According to ωB97M-V//ωB97X-D3(BJ), the dissociation of gaseous Rh(SiH3)(CO) into Rh(SiH3) and CO (remark: not checked against measurements) has a bond dissociation energy (BDE) at 0 K of 1.93 eV.
At the B2GP-PLYP-D3(BJ)//ωB97X-D3(BJ) level, the gas-phase dissociation HfCpMe3 → HfMe3 + Cp (remark: not checked against measurements) shows a bond dissociation energy (BDE) at 0 K of 4.89 eV.
At the ωB97M-V//ωB97X-D3(BJ) level, the dissociation of SbCl4 into SbCl3 and Cl in the gas phase (remark: not checked against measurements) shows a bond dissociation energy (BDE) at 0 K of 0.87 eV.
At the PBE0-D3(BJ)//ωB97X-D3(BJ) level, the dissociation of gaseous ZrCl2(NH2) into ZrCl2 and NH2 (remark: not checked against measurements) shows a bond dissociation energy (BDE) at 0 K of 4.45 eV.